Calculated properties

[r2SCAN+rVV10//rev-vdW-DF2] CHCHCHCHCH adsorbed on Ni/Si-terminated NiSi(010) (axes b < a < c) (remark: the same calculation in rev-vdW-DF2 missed its lab check; the surface itself rearranges): formation energy w.r.t. CH4(g) + H2(g) = 5.04 eV